DFT results

crystal	system	method	remark	result
conversion of adsorbed MoCl4 and adsorbed boron into adsorbed MoCl3 and adsorbed BCl on Mo(110)	-	r2SCAN+rVV10//rev-vdW-DF2	this method puts whole depositions too far uphill	Δ_rE for separately adsorbed species 1.12 eV
gaseous GaH(PH3)⁻	doublet, anion of: hydrido(phosphine)gallium	ωB97X-D3(BJ)	-	central atom–ligand distance d(Ga–H) 1.707 Å; Ga–P distance 2.549 Å; angle subtended at Ga by H and P 81 deg